Calculated properties

When AuSn3Sb6 in R-3m is calculated with r2SCAN, intrinsic part, bands filled at 300 K, the intrinsic spin Hall conductivity calculated with r²SCAN is 731 ħ/e S/cm and the σSH (r2SCAN, spin ∥ spin current) is 81 ħ/e S/cm.
When LaIrAsO in P4/nmm is calculated with r2SCAN, intrinsic part, bands filled at 300 K, the intrinsic spin Hall conductivity calculated with r²SCAN is 84 ħ/e S/cm and the σSH (r2SCAN, spin ∥ spin current) is 100 ħ/e S/cm.
We ran r2SCAN, intrinsic part, bands filled at 300 K on LaAuSb2 in P4/nmm and found that its intrinsic spin Hall conductivity calculated with r²SCAN is -32 ħ/e S/cm and its σSH (r2SCAN, spin ∥ spin current) is 17 ħ/e S/cm.